First-principles data

formula, symmetry, case, method, result
GaCl3, P-1, at 1.5 GPa, HSE06+D3, lowest Γ-point phonon frequency excluding acoustic modes (imaginary reported as negative) 47.64 1/cm
LaNiGe, "P-6m2, #187", -, PET-OMat-S (machine-learned potential), volume per atom 21 Å3/atom